DFT (r2SCAN) gives a neutral C interstitial in HfZrCS (P-6m2) (32-atom cell) a largest atomic shift in the host crystal of 0.631 Å. DFT (r2SCAN) gives the neutral O interstitial in AlCo₂Zr₂ (P4/mbm) (30-atom supercell) a largest atomic shift in the host crystal of 0.761 Å. DFT (r2SCAN) predicts that a neutral native Tl interstitial in AsCl₆K₂Tl (R3) (30-atom supercell) has a largest atomic shift in the host crystal of 1.609 Å. rev-vdW-DF2 gives a neutral Br interstitial in NiTcBr6 (P-31m) (24-atom cell) a largest atomic shift in the host crystal of 0.751 Å. DFT (r2SCAN) predicts that a neutral native Mo interstitial in Mo₆Se₈Sn (R-3) (30-atom supercell) has a largest atomic shift in the host crystal of 0.576 Å. hybrid DFT (HSE06) predicts that a neutral O vacancy defect (4-fold site) in ordered Hf₀.₇₅Zr₀.₂₅O₂ (P-42m) (24-atom supercell) has a largest atomic shift in the host crystal of 0.087 Å. DFT (PBEsol) gives a neutral native La interstitial in La₂MnPt₄Si₃ (P-4m2) (30-atom supercell) (remark: not the ground state) a largest atomic shift in the host crystal of 2.253 Å. DFT (r2SCAN) gives a neutral Ag interstitial in AgCuIn4 (Fmmm) (24-atom cell) a largest atomic shift in the host crystal of 3.664 Å. DFT (r2SCAN) gives a neutral native Mg interstitial in Cu₆MgO₈ (Fm-3m) (30-atom supercell) a largest atomic shift in the host crystal of 3.653 Å. DFT (r2SCAN) gives a neutral C interstitial in HfNiZn11 (P-1) (26-atom cell) a largest atomic shift in the host crystal of 0.264 Å. rVV10 predicts that a neutral Ga interstitial in In4Ga4S3Se5 (P3m1) (48-atom cell) has a largest atomic shift in the host crystal of 0.422 Å. DFT (PBEsol) predicts that a neutral native Ge interstitial in stannite Cu₂GeHgTe₄ (32-atom supercell) has a largest atomic shift in the host crystal of 2.060 Å. DFT (r2SCAN) predicts that a neutral native O interstitial in K₃Nb₂O₉Ti (P-3m1) (30-atom supercell) has a largest atomic shift in the host crystal of 0.427 Å. DFT (r2SCAN) gives the neutral N interstitial in AuIn₇Sr₂ (P4mm) (30-atom supercell) a largest atomic shift in the host crystal of 0.216 Å. DFT (r2SCAN) predicts that a neutral In vacancy (site 1 of 5) in In5AlN5As (P1) (24-atom cell) has a largest atomic shift in the host crystal of 0.626 Å. DFT (r2SCAN) gives a neutral native Al interstitial in Al₂CLaMn₂ (P4/mmm) (24-atom supercell) (remark: doubtful) a largest atomic shift in the host crystal of 1.484 Å. DFT (r2SCAN) predicts that a neutral H interstitial in NaIrPb2O6 (R3) (40-atom cell) has a largest atomic shift in the host crystal of 0.242 Å. DFT (r2SCAN) gives the neutral H interstitial in Na₄O₄Ti (P-1) (36-atom supercell) a largest atomic shift in the host crystal of 0.697 Å. DFT (r2SCAN) predicts that the neutral O interstitial in Al₁₆Ir₇Ti₆ (Fm-3m) (29-atom supercell) has a largest atomic shift in the host crystal of 0.097 Å. DFT (r2SCAN) gives the neutral Ar interstitial in Ni₅Sn₅Ta₄ (I-4) (28-atom supercell) a largest atomic shift in the host crystal of 0.182 Å. r2SCAN+rVV10 predicts that a neutral Mo-on-Te antisite defect (site 1 of 3) in MoSTe (P3m1) (36-atom supercell) has a largest atomic shift in the host crystal of 0.076 Å. DFT (r2SCAN) gives a neutral P-on-Co antisite defect in CoP₂Ru (P2₁/m) (32-atom supercell) a largest atomic shift in the host crystal of 0.356 Å. DFT (r2SCAN) gives a neutral In interstitial in BaAu2In (R-3m) (32-atom cell) a largest atomic shift in the host crystal of 1.474 Å. DFT (r2SCAN) predicts that the neutral H interstitial in AsIn₇P₆ (C2) (28-atom supercell) has a largest atomic shift in the host crystal of 0.480 Å. DFT (r2SCAN) gives a neutral F interstitial in Ca4GeSe5 (I4) (30-atom cell) a largest atomic shift in the host crystal of 0.437 Å. DFT (r2SCAN) predicts that a neutral V interstitial in V4AgTe8 (I-4m2) (26-atom cell) has a largest atomic shift in the host crystal of 0.243 Å. DFT (PBEsol) predicts that the neutral O interstitial in CdPb₃Sn₂Te₆ (Pm) (24-atom supercell) has a largest atomic shift in the host crystal of 0.628 Å. DFT (PBEsol) predicts that a neutral native Fr interstitial in FrHO (Cmc2₁) (36-atom supercell) has a largest atomic shift in the host crystal of 1.005 Å. DFT (r2SCAN) predicts that a neutral native Zn interstitial in Co₂YZn (R3m) (32-atom supercell) has a largest atomic shift in the host crystal of 2.764 Å. DFT (r2SCAN) predicts that the neutral H interstitial in CoGa₂Ir (Fm-3m) (32-atom supercell) has a largest atomic shift in the host crystal of 0.183 Å. DFT (r2SCAN) gives a neutral Mo vacancy (next to 2 Ti) in TiMo5Ge2 (P-4m2) (32-atom cell) a largest atomic shift in the host crystal of 0.118 Å. DFT (r2SCAN) predicts that a neutral Sc vacancy defect (15-fold site) in OPdSc₃ (Cmcm) (30-atom supercell) has a largest atomic shift in the host crystal of 0.215 Å.